DFT results

TaNb₃Ga₂C₂ (P3m1, trigonal)
functional: r2SCAN meta-GGA
average Bader volume of Ta: 13.8 Å^3
average Bader volume of Nb: 13.7 Å^3
average Bader volume of Ga: 19.0 Å^3
average Bader volume of C: 11.1 Å^3

BaIrH₅ (Pna2₁, orthorhombic)
functional: r2SCAN meta-GGA
shortest Ir–H bond length: 1.62 Å
shortest Ba–H bond length: 2.64 Å

CoMn₂O₆ (C2/m, monoclinic)
functional: r2SCAN+U+rVV10
elastic stiffness constant C11: 57.2 GPa
elastic stiffness constant C12: 37.1 GPa
elastic stiffness constant C13: 73.6 GPa
elastic stiffness constant C22: 368 GPa
elastic stiffness constant C23: 57.2 GPa
elastic stiffness constant C33: 235 GPa

TiAgB (R3m)
functional: r2SCAN meta-GGA
Fermi-level DOS projected onto Ti 3d orbitals (per eV per Ti atom): 0.94
Fermi-level DOS projected onto Ag 4d orbitals (per eV per Ag atom): 0.069
Fermi-level DOS projected onto B 2p orbitals (per eV per B atom): 0.045

BaLaGa (P4/nmm, tetragonal)
functional: r2SCAN+rVV10
electron occupation of the 5p subshell per barium atom: 5.9
barium 5p band centre (filled states only, Fermi level at zero): -14.32 eV
electron occupation of the 5d subshell per lanthanum atom: 2.3
lanthanum 5d band centre (filled states only, Fermi level at zero): -1.53 eV
electron occupation of the 4f subshell per lanthanum atom: 0.1
lanthanum 4f band centre (filled states only, Fermi level at zero): -0.78 eV

Cd₄CrPaO₈ (R3m, rhombohedral)
functional: r2SCAN+U
E_form: -1.98 eV per atom

Mg₆In₅Sn (Cmmm, orthorhombic)
functional: r2SCAN meta-GGA
width of the hyperbolic frequency range: 0.08 eV
mean imaginary part of the interband dielectric function from 800 to 2500 nm: 24

W2Pd3Pt (Pmm2)
functional: r2SCAN meta-GGA
interband part of Im ε(ω) at a photon energy of 0.5 eV: 34
interband part of Im ε(ω) at a photon energy of 0.75 eV: 27
interband part of Im ε(ω) at a photon energy of 1 eV: 30
interband part of Im ε(ω) at a photon energy of 1.25 eV: 39
interband part of Im ε(ω) at a photon energy of 1.5 eV: 35
interband part of Im ε(ω) at a photon energy of 2 eV: 28